DFT results

- W on Ga's site with added H near the interface of amorphous HfO2 on amorphous InGa3Zn2O8, 1.5 Å into the amorphous InGa3Zn2O8 from interface 1: TASK (remark: one site in one model; shallow levels aren't counted; includes a wider rearrangement of the stack) stable charge across the gap of amorphous InGa3Zn2O8 4 e